First-principles data

We ran DFT-PBE on an anti-NiAs-type NbN(10-10) slab and found that its surface energy is 2.23 J/m2. We ran DFT-r2SCAN on a RhB(111) slab (Cmcm, No. 63) and found that its surface energy is 1.77 J/m2. When the (100) face of TaO(AsO₄) (Pnma, No. 62) is calculated with DFT-r2SCAN (remark: may be polar), the surface energy is 1.60 J/m2. We ran DFT-r2SCAN on an OsN₂(110) slab (Pnnm, No. 58) and found that its surface energy is 1.41 J/m2. When the (111) surface of PdCu3 (Fm-3m) is calculated with DFT-PBE (remark: perhaps lowered by a distortion), the surface energy is 1.44 J/m2. When an Os₂ZrAl(331) slab (Fm-3m, No. 225) is calculated with DFT-r2SCAN, the surface energy is 2.54 J/m2. When a ThGe₂(10-10) slab (P6/mmm, No. 191) is calculated with r2SCAN+rVV10, the surface energy is 0.78 J/m2. When a B1 InSe(211) slab is calculated with DFT-r2SCAN, the surface energy is 0.17 J/m2.